Calculated properties

According to optB86b-vdW, the Al5P2As2Sb (010) surface in No. 8 (4.0 Å film) (remark: doubtful: it includes the strain energy of another functional's geometry) has a surface energy per unit area of 0.8 J m-2.